Crystal & Functional & Remark & Result \\
\hline
amorphous Si66N34 at 2.338 g/cm³ & r²SCAN & a learned potential made the glass & ε(0) 12.5 \\
non-crystalline Zn$_{0.46}$Sn$_{0.23}$Al$_{0.17}$W$_{0.14}$O$_x$ & r²SCAN with HSE06's shift & a learned potential made the glass & theoretical Tauc bandgap E$_g$ 3.61 eV; index of refraction at 633 nm 1.974 \\
non-crystalline Te$_{0.66}$Ge$_{0.26}$Ga$_{0.08}$ & r²SCAN with HSE06's shift & a learned potential made the glass & index of refraction at 1550 nm 4.233 \\
amorphous Nb54Hf46 oxide & r²SCAN+rVV10 & a learned potential made the glass & mass density ρ$_m$ 6.351 g/cm^3; Young modulus 104 GPa; average cation coordination number 6.04; bond length averaged over all bonds 2.042 Å; formation energy -3.21 eV atom⁻¹ \\
amorphous Co63B24Mo13 & r²SCAN & a learned potential made the glass & mass density ρ$_m$ 8.563 g/cm^3; mean number of nearest neighbours 12.0; bond length averaged over all bonds 2.427 Å; formation energy 0.0491 eV atom⁻¹ \\
non-crystalline zinc tin indium oxide (Sn/(Zn+Sn+In) = 0.29, In/(Zn+Sn+In) = 0.27) & r²SCAN+rVV10 & a learned potential made the glass & mass density ρ$_m$ 6.406 g/cm^3; Young modulus 115 GPa; average cation coordination number 5.16; bond length averaged over all bonds 2.070 Å; formation energy -1.70 eV atom⁻¹ \\
amorphous Sb54Ge15Se31 & r²SCAN+rVV10 & a learned potential made the glass & mass density ρ$_m$ 5.590 g/cm^3; Young modulus 29.9 GPa; mean number of nearest neighbours 2.94; bond length averaged over all bonds 2.712 Å; formation energy -0.0136 eV atom⁻¹ \\
non-crystalline Zr$_{0.67}$W$_{0.33}$O$_x$ & r²SCAN with HSE06's shift & a learned potential made the glass & theoretical Tauc bandgap E$_g$ 4.29 eV; index of refraction at 633 nm 2.105 \\
a-Fe$_{0.76}$Si$_{0.12}$Zr$_{0.12}$ & r²SCAN & a learned potential made the glass & mass density ρ$_m$ 7.144 g/cm^3; mean number of nearest neighbours 12.5; bond length averaged over all bonds 2.657 Å; formation energy -0.0578 eV atom⁻¹ \\
non-crystalline S$_{0.41}$Sb$_{0.31}$Ge$_{0.18}$Se$_{0.1}$ & r²SCAN with HSE06's shift & a learned potential made the glass; this method failed a lab check: Tauc gap, between like materials & theoretical Tauc bandgap E$_g$ 1.01 eV \\
non-crystalline Al$_{0.79}$Zn$_{0.21}$O$_x$ & r²SCAN+rVV10 & a learned potential made the glass & mass density ρ$_m$ 3.565 g/cm^3; Young modulus 141 GPa; average cation coordination number 4.44; bond length averaged over all bonds 1.842 Å; formation energy -2.92 eV atom⁻¹ \\
non-crystalline Ta$_{0.58}$La$_{0.42}$O$_x$ & r²SCAN+rVV10 & a learned potential made the glass & mass density ρ$_m$ 7.328 g/cm^3; Young modulus 89.3 GPa; average cation coordination number 6.54; bond length averaged over all bonds 2.231 Å; formation energy -3.39 eV atom⁻¹ \\